Computed values

- SiF₃N(CH₃)₂ adspecies on the Si termination of Mo₃Si(110): r2SCAN+rVV10//rev-vdW-DF2 (remark: the same calculation in rev-vdW-DF2 missed its lab check) adsorption energy ΔE_ads (exothermic negative) -0.69 eV, formation energy, gas references CH₄, NH₃, SiH₄, HF and H₂ -3.34 eV